Simulation summary

[PET-OMat-S (machine-learned potential)] Al5Ti4Ir (#123): bulk modulus = 121 GPa
[DFT (PBEsol)] Co3Fe2Mn2 (#160): density of states within about 0.2 eV of the Fermi level = 1.274 states/eV per atom, spin polarisation near the Fermi level = -15.30 %, largest spin moment on one atom = 2.172 μB
[BEEF-vdW] ZrVNi2Ge4 (P4mm): density of states within about 0.2 eV of the Fermi level = 0.699 states/eV per atom, spin polarisation near the Fermi level = -14.45 %, largest spin moment on one atom = 0.531 μB
[r2SCAN meta-GGA] Sc2GeO5 (#15), -1% uniaxial strain along [010]: mean electron effective mass = 1.04 electron masses
[OFR2] Y3AgPd2Si2Ge (Amm2), +3% uniaxial strain along [100]: density of states within about 0.2 eV of the Fermi level = 0.566 states/eV per atom
[DFT (PBEsol)] TaLaMg2O6 (#12): volume = 13 Å³ per atom
[DFT (PBEsol)] Hf9Pd11 (I4/m): volume = 18 Å³ per atom
[r²SCAN+rVV10] GeSb4Se7 (#164), +0.5% uniaxial strain along [1-100]: theoretical smallest direct gap = 0.205 eV
[PBEsol+SOC] Zr2Mn2CSi2 (#139): net magnetic moment = 0.3 μB per atom
[r2SCAN meta-GGA] SnGeSc4S8 (R3m): hole mass (harmonic mean over directions) = 0.836 m_e
[DFT (PBEsol)] Cu2B2S3Se (Pc): volume = 14 Å³ per atom
[PBEsol+SOC] W2Pt3 (I4/mmm): density of states within about 0.2 eV of the Fermi level = 0.758 states/eV per atom